DFT results

Task: estimate the r2SCAN+rVV10//rev-vdW-DF2 result for the reaction SiBrCl2* → SiCl2* + Br* on Si-terminated tetragonal MoSi2(112) (remark: the same calculation in rev-vdW-DF2 missed its lab check).
Answer: intrinsic activation energy of the surface step, from the adsorbed reactant 0.24 eV

Task: estimate the r²SCAN result for Ru on Si's site in NiSi in Pnma (rich limits set by the pure elements or spontaneous vacancies, ignoring other compounds) (remark: not checked against measurements).
Answer: defect formation energy of dissolved Ru, Ni-rich chemical potentials, bulk Ru reference 1.54 eV and defect formation energy of dissolved Ru, Si-rich chemical potentials, bulk Ru reference 2.48 eV

Task: estimate the r2SCAN-D4//ωB97X-D3(BJ) result for the gas-phase ion-pair formation e⁻ + AlMe3(NHMe2) → AlMe3⁻ + HNMe2⁺ + e⁻ (remark: not checked against measurements).
Answer: reaction threshold energy from thermochemistry at 0 K 9.07 eV

Task: estimate the rev-vdW-DF2 result for the reaction Al(iPr-amd)(C2H5)* → Al(iPr-amd)* + C2H5* on Al/Ni-terminated NiAl(110) (iPr-amd: N,N'-diisopropylacetamidinate) (remark: this method missed its lab check).
Answer: intrinsic activation energy of the surface step, from the adsorbed reactant 0.66 eV

Q: What does r2SCAN on HSE06 geometries give for an interstitial copper atom in zinc-blende Si0.5Ge0.5 (ordered alloy, 0 charge state, S = 1/2, approximately Td symmetry) (remark: probably depends on the cell's size)?
A: The sum of Cu atomic spin populations is 0.13 electrons, the sum of Ge atomic spin populations is 0.28 electrons and the sum of Si atomic spin populations is 0.59 electrons.

Q: What does HSE06 give for Cu2CaSi2 in I4/mmm (remark: not checked against measurements)?
A: The a-axis ρ₀λ figure of merit in the constant-mean-free-path approximation is 14.1 ×10⁻¹⁶ Ω m², the ρλ along the c axis at constant λ is 10.0 ×10⁻¹⁶ Ω m² and the orientation-averaged ρ₀λ figure of merit in the constant-mean-free-path approximation is 12.4 ×10⁻¹⁶ Ω m².

Task: estimate the harmonic transition-state theory on optB88-vdW//rev-vdW-DF2 result for the reaction Ta(HCl)(NH)Cl* → Ta(NH)Cl* + HCl* on N-terminated ε-TaN(10-11) (remark: the same calculation in rev-vdW-DF2 missed its lab check on barriers; only an estimate, as no saddle converged; a reactant or product has no intact minimum).
Answer: log10 of the forward rate constant in s⁻¹ at 200 °C 8.8, log10 of the forward rate constant in s⁻¹ at 300 °C 9.5 and log10 of the forward rate constant in s⁻¹ at 400 °C 10.0

Task: estimate the HISS result for yttrium replacing silicon in beta-silicon nitride in P6_3/m (net magnetization 1 μB (q = -2), 0 μB (q = -3), metastable geometry for q = -2) (remark: one charge is never the lowest (negative U); such values missed their lab check).
Answer: emission FWHM at 0 K for hole capture in charge state -3 0.62 eV

Task: estimate the PBE0-D3(BJ)//ωB97X-D3(BJ) result for gaseous CFCl2Br (name: bromodichlorofluoromethane).
Answer: vertical ionization energy 10.79 eV

Task: estimate the rev-vdW-DF2 result for CH3CH2CH3 on Ir(211).
Answer: intra-adsorbate C–C bond length 1.52 Å and intra-adsorbate C–H bond length 1.14 Å

Q: What does optB88-vdW//rev-vdW-DF2 give for cyclo[C(CHCH3)CHCHCHCH] adsorbed on Si-terminated CoSi2(111) precovered with 16.1 Si per nm² (1.49 nm² cell) (remark: the same calculation in rev-vdW-DF2 missed its lab check on clean surfaces; the clean surface's cell may differ in width)?
A: The ΔΔE_ads vs. clean surface (positive = weaker binding) is -0.47 eV.

Q: What does ωB97X-D3(BJ) give for gaseous Sn(tBu)(NMe2)3⁺ (doublet, cation of: (tert-butyl)tris(dimethylamido)tin)?
A: The maximum N–Sn–N valence angle is 112 °.

Task: estimate the transition-state theory on optB88-vdW//r2SCAN+rVV10 result for trimethylindium adsorbed on a full inhibitor layer of aniline (bound by aniline → C6H6N* + ½ H2; 2.6 per nm²), less one molecule per cell, on bare (110) face of molybdenum (at a gas pressure of 10 Pa, in a 1.54 nm² simulation cell) (remark: not checked against measurements; with estimated vibrations).
Answer: log10(θ) at adsorption-desorption equilibrium for the intact molecule, 250 °C, reactions ignored 0.0

Q: What does r²SCAN give for a Zn atom (neighbours O at 1.87, 1.91, 2.09 and 2.35 Å; H at 1.82 Å; nearest metal Ga at 3.08 Å; 1.82 Å from the defect) at interstitial H (charge 0; as H on metal; nearest metals Zn at 1.8 Å, Zn at 1.8 Å, Zn at 3.4 Å, Zn at 3.4 Å and Ga at 3.5 Å) in low-density amorphous structure of InGaZnO4 at 5.53 grams per cubic centimetre (remark: a learned potential made the glass; this form is never the stable one in HSE06)?
A: The site-projected s spin magnetisation (PAW sphere) is -0.011 electrons, the spin-up minus spin-down p occupancy of the atom's PAW sphere is 0.010 electrons and the spin-up minus spin-down d occupation in the atom's PAW sphere is 0.064 electrons.

Task: estimate the optB88-vdW//rev-vdW-DF2 result for CHCHCHCHCCHC on Ni(111) (remark: the same calculation in rev-vdW-DF2 missed its lab check).
Answer: reaction energy of formation from gaseous CH4 and gaseous H2 7.64 eV

Task: estimate the r2SCAN+rVV10 result for monoclinic (P21/c) HfO2 with La on 6.25% of the cation sites and compensating vacancies on 1.56% of the O sites (stress-free, one quasi-random Hf30La2O63 cell).
Answer: ECN(La) 6.1, mean bond length around La 2.356 Å, ECN(Hf) 6.6, mean bond length around Hf 2.127 Å, ECN(O) 3.4 and mean bond length around O 2.133 Å

Q: What does B3LYP-D4/C-PCM with no outer waters give for [VO(C3H2O4)(OH)(H2O)2]⁰(aq) (distorted octahedral, singlet, ligand bound by 2 carboxyl O; ligand, in any protonation state: malonate)?
A: The length of the O–H bond to the most positive H atom is 0.973 Å, the ZPE correction is 318.1 kJ/mol and the CN of V is 6.

Task: estimate the B2GP-PLYP-D3(BJ)//ωB97X-D3(BJ) result for gaseous WBr6 (name: tungsten hexabromide) (remark: not checked against measurements).
Answer: vertical ionization energy 9.81 eV, AIE (cation rearranges) 9.15 eV, vertical electron affinity 3.71 eV, adiabatic electron affinity EA_ad 3.90 eV and anion vertical electron detachment energy (VEDE) 3.88 eV

Q: What does scalar-relativistic r2SCAN give for an isolated pair of neutral He and Ta atoms (lowest electronic state found)?
A: The ε_HOMO(R = 1.4 Å) is -4.23 eV, the ε_HOMO(R = 1.5 Å) is -4.21 eV, the ε_HOMO(R = 1.6 Å) is -3.08 eV, the ε_HOMO(R = 1.8 Å) is -3.11 eV, the ε_HOMO(R = 2 Å) is -4.30 eV and the ε_HOMO(R = 2.2 Å) is -4.38 eV.

Task: estimate the PBEsol result for wurtzite AlN co-doped with Be on 8.33% of cation sites and O on 8.33% of anion sites (zero stress, single Al44Be4N44O4 SQS, lowest-energy unconstrained switching path found, 48 f.u. reversed) (remark: not checked against measurements).
Answer: polarisation switching barrier 80.3 meV per formula unit

Task: estimate the r2SCAN+rVV10 result for a shorted capacitor of tetragonal (P4mm) KNbO3 (001) between TiC(001) electrodes (16 cation planes thick, ending in NbO2 below and KO above, rock-salt TiC strained to fit the film, abrupt single-domain model, polarized away from the top interface, planes counted from the interface that the polarization points away from) (remark: not checked against measurements; the electrode is strained by up to 8.1%).
Answer: out-of-plane polar cation–anion displacement in cation layer 1 0.18 Å, out-of-plane polar cation–anion displacement in cation layer 2 0.05 Å, out-of-plane polar cation–anion displacement in cation layer 3 0.05 Å, out-of-plane polar cation–anion displacement in cation layer 4 0.07 Å, out-of-plane polar cation–anion displacement in cation layer 5 0.04 Å and out-of-plane polar cation–anion displacement in cation layer 6 0.07 Å

Task: estimate the ωB97X-D3(BJ) result for the reactant complex of the gas-phase reaction Hf(N(CH3)2)3Cp + Si(OH)(NH2)3 → Hf(OSi(NH2)3)(N(CH3)2)2Cp + HN(CH3)2 (singlet; second reactant: a molecular model of a silanol on nitride; surface modeled: silicon nitride).
Answer: d(H–N) for the bond formed by the reaction 1.85 Å and MBO of the H–N bond that forms in the reaction 0.07

Task: estimate the r²SCAN result for an In atom (with a share of the trapped electrons; neighbours O at 2.10, 2.14, 2.16 and 2.47 Å; nearest metal Ga at 2.65 Å; 2.58 Å from the defect) at interstitial H (charge -1; as a hydroxyl; nearest metals Zn at 2.3 Å, In at 2.5 Å, Zn at 2.5 Å, In at 2.6 Å and Ga at 2.7 Å) in amorphous In-Ga-Zn-O (In:Ga:Zn = 2:1:2) (remark: such values missed their lab check, which had only other elements; a learned potential made the glass; it may ionize in a larger cell; metals trap two of the electrons, and in HSE06 such forms are almost never as stable as charge +1; includes a lasting rearrangement of the glass).
Answer: quadrupole coupling constant C_Q of ¹¹⁵In -303 MHz and electric-field-gradient (EFG) asymmetry η 0.81

Task: estimate the DD-PBE0 result for interstitial O in amorphous Ga-Zn oxide (Ga:Zn = 5:1) (at a site where it rests at charge 0 as a peroxide ion, with O bonded to Ga at 1.88 Å, Zn at 2.33 Å, and O bonded to Ga at 1.96 Å, Zn at 2.05 Å, Fermi level at the conduction band minimum, against ½O2) (remark: a learned potential made the glass; not checked against measurements, and a related check on crystals missed; one site in one model).
Answer: formation energy in charge state 0 1.45 eV and formation energy in charge state -2 -2.33 eV

Task: estimate the LAK on r2SCAN geometries result for a Zn atom (bonded to 4 O at 1.93 to 2.00 Å) in amorphous In-Ga-Zn-O (In:Ga:Zn = 1:1:4) (defect-free, melt-quenched sample 3) (remark: such values missed their lab check; a learned potential made the glass).
Answer: QCC C_Q for Zn-67 9.5 MHz

Q: What does HSE06 give for wurtzite AlN with Sc on 50% of the cation sites, with the dopants filling whole columns along c (stress-free, Al24Sc24N48 cell) (remark: the same calculation in r2SCAN+rVV10 missed its lab check)?
A: The optical dielectric constant normal to the c-axis is 5.03 and the εzz^∞ (z ∥ c) is 5.27.

Q: What does r2SCAN on r2SCAN+rVV10 geometries give for an unsupported 8-cation-layer (101) slab cleaved from ferroelectric o-HfO2 (Pca21) (1×2 slab, polar c axis, 1 added F⁻ at the positive face and as many F on O sites at the negative face per 73 Å² cell) (remark: not checked against measurements; includes the effect of the field from its faces' net charge)?
A: The surface excess energy per unit area, averaged over the top and bottom surfaces and referenced to the crystal and free HF and H2O at 0 K is 1.549 J/m2, the energy above the monoclinic bulk (space group P21/c), with HF and H2O referenced to the free molecules at 0 K is 501.5 meV per cation and the E(modified film + released H2O) − E(bare film + consumed HF), per pair of charges added to the faces is -4.993 eV.

Task: estimate the optB86b-vdW result for a stack of MoS2, WS2 and WS2 (bottom to top) in AbA BcB CaC stacking (sites lettered from the bottom, anions in capitals, strained to a common lattice) (remark: not checked against measurements).
Answer: cell parameter a 3.166 Å, interlayer binding energy per unit area per interface 24.98 meV/Å², potential step (top vacuum minus bottom vacuum) -79.6 mV and vertical electric polarisation P_2D (upwards taken as positive) -0.705 pC/m

Task: estimate the ωB97M-V//ωB97X-D3(BJ) result for the gas-phase dissociative ionization e⁻ + IrCp(thf) → IrCp + THF⁺ + 2 e⁻ (thf: tetrahydrofuran) (remark: not checked against measurements; a ground state's spin is unsure).
Answer: reaction threshold energy from thermochemistry at 0 K 10.44 eV

Q: What does scalar-relativistic r2SCAN give for an isolated Ga⁰–Y⁰ atom pair (best candidate found for the electronic ground state)?
A: The energy of the second-lowest electron configuration found relative to the lowest at r = 0.4 Å is 0.44 eV, the energy of the second-lowest electron configuration found relative to the lowest at r = 0.7 Å is 0.79 eV, the energy of the second-lowest electron configuration found relative to the lowest at r = 0.8 Å is 0.34 eV, the energy of the second-lowest electron configuration found relative to the lowest at r = 0.9 Å is 0.01 eV, the energy of the second-lowest electron configuration found relative to the lowest at r = 1 Å is 0.19 eV and the energy of the second-lowest electron configuration found relative to the lowest at r = 1.1 Å is 0.50 eV.

Q: What does ωB97M-V/SMD//B3LYP-D4 with 12 explicit outer waters plus a DLPNO-CCSD(T) correction found without them give for the reaction [Ge(H3SiO4)(OH)3] + H4SiO4 ⇌ [Ge(H3SiO4)2(OH)2] + H2O in aqueous solution (ligand, in any protonation state: silicate) (remark: not checked against measurements, and ωB97M-V/SMD's mean absolute error on binding constants is 1.8 log units)?
A: The log Keq at 25 °C is -1.5.

Task: estimate the r2SCAN+rVV10 result for a surface N atom (bonded to H and Al, and to Hf of the adsorbate; accepting an H bond from N; level with the adsorbate-free surface's top heavy atom) beside the adsorbed product of the step N-H* + Hf(NEtMe)4 → N-Hf(NEtMe)3* + HNEtMe on NH2/H-terminated AlN(10-10) (one NH2 on each top-layer Al, one H on each top-layer N) (at a coverage of 1.08/nm²) (remark: the product may have lower forms).
Answer: N–H bond length 1.02 Å, N–Al bond length 1.82 Å, substrate–adsorbate bond distance d(N–Hf) 2.09 Å and length of the hydrogen bond accepted from nitrogen, measured between H and the acceptor 2.21 Å